Calculated properties

the tetragonal Ba4Sb2O(001)/tetragonal CaO2(001) interface was studied in r2SCAN+rVV10, where its ideal work of separation (W_sep) equals 1.30 J/m^2, its minimum interfacial distance equals 2.07 Å and its interface dipole equals 0.38 eV.
Within r2SCAN+rVV10, the delafossite PtCoO2(0001)/orthorhombic K2SO4(100) interface (remark: this method failed a lab check: work of separation) is found to have an ideal work of separation (W_sep) of 0.68 J/m^2.
the TiSi2(010) (Fddd)/tetragonal ThOTe(001) interface was studied in r2SCAN+rVV10 (remark: this method failed a lab check: work of separation), where its ideal work of separation (W_sep) equals 0.53 J/m^2.
Within r2SCAN+rVV10, the α-GaGeTe(0001)/cubic Li2Te(111) interface is found to have an ideal work of separation (W_sep) of 0.22 J/m^2, a minimum interfacial distance of 3.30 Å and an interface dipole of 0.01 eV.
R-3 TiNb3O6(10-11) on Fd-3m La2Zr2O7(110) was studied in r2SCAN+rVV10 with HSE06 band edges, where its valence band offset ΔE_v (positive if lower in La2Zr2O7) equals 2.66 eV and its conduction band offset ΔE_c (positive if lower in La2Zr2O7) equals -1.54 eV.
Within HSE06 with spin–orbit coupling, the GaAs/In0.25Ga0.75As interface on GaAs(001) is found to have a conduction band offset ΔE_c (positive if lower in GaAs) of -0.244 eV, a valence band offset ΔE_v (positive if lower in In0.25Ga0.75As) of -0.110 eV, a theoretical energy gap of GaAs of 1.304 eV and a theoretical energy gap of In0.25Ga0.75As of 0.950 eV.
the hexagonal Zr(0001)/monoclinic La2Si2O7(011) contact was studied in r2SCAN+rVV10 with HSE06 band edges (remark: this method failed a lab check: a barrier's change between two metals on one substrate), where its E_c − E_F at the interface equals 2.51 eV and its E_F − E_v at the interface equals 4.44 eV.
Within r2SCAN+rVV10, the cubic La2O3(110)/face-centered cubic Au(110) interface (remark: an idealized interface; this method failed its lab check) is found to have a relaxed-ion inverse interface capacitance of -0.6 m²/F and an additional equivalent oxide thickness (EOT) including ionic relaxation of -0.2 Å.
Within HSE06 with spin–orbit coupling, the AlAs0.4375Sb0.5625/GaAs0.625Sb0.375 interface on InP(001) is found to have a conduction band offset ΔE_c (positive if lower in AlAs0.4375Sb0.5625) of -0.484 eV, a valence band offset ΔE_v (positive if lower in GaAs0.625Sb0.375) of -0.358 eV, a theoretical energy gap of AlAs0.4375Sb0.5625 of 1.480 eV and a theoretical energy gap of GaAs0.625Sb0.375 of 0.637 eV.
the cubic LaCd(111)/delafossite PtCoO2(0001) interface was studied in r2SCAN+rVV10, where its ideal work of separation (W_sep) equals 4.79 J/m^2, its minimum interfacial distance equals 2.69 Å and its Φ(LaCd) − Φ(PtCoO2) equals -2.73 eV.
Within r2SCAN+rVV10 with HSE06 band edges, the face-centered cubic Al(100)/tetragonal AgIn5Se8(001) contact (remark: this method failed a lab check: a barrier's change between two metals on one substrate) is found to have an E_c − E_F at the interface of -0.10 eV and an E_F − E_v at the interface of 1.28 eV.
the Sb(0001)/CaMoO4(001) interface was studied in r2SCAN+rVV10 (remark: this method failed a lab check: a work of adhesion's change between two substrates), where its separation work equals 0.30 J/m^2 and its effective work of adhesion min(W_sep, 2γ_metal) equals 0.30 J/m^2.
Within r2SCAN+rVV10 with HSE06 band edges, rhombohedral RbSmSe2(10-14) covered by trigonal Te(10-10) (remark: 4f levels left out) is found to have a valence band offset ΔE_v (positive if lower in RbSmSe2) of 0.92 eV and a conduction band offset ΔE_c (positive if lower in RbSmSe2) of -1.18 eV.
Within r2SCAN+rVV10, I41/amd HfSiO4(101) on Fm-3m Ir(100) (remark: an idealized interface; this method failed its lab check) is found to have a clamped-ion interfacial 1/C of 0.0 m²/F and a ΔEOT (frozen ions) of 0.0 Å.
Within r2SCAN with HSE06 band edges, a crystalline MoN/a-HfO2 gate stack, interfacial oxygen 4.5 nm⁻² (remark: a learned potential made the glass; doubtful) is found to have an E_F − E_v at the interface of 3.072 eV.
Ir(111) on Nb2O5(111) (B-type pentoxide structure) was studied in r2SCAN+rVV10 (remark: this method failed a lab check: a work of adhesion's change between two substrates), where its separation work equals 1.29 J/m^2, its effective work of adhesion min(W_sep, 2γ_metal) equals 1.29 J/m^2 and its Young contact angle θ_Y equals 124 °.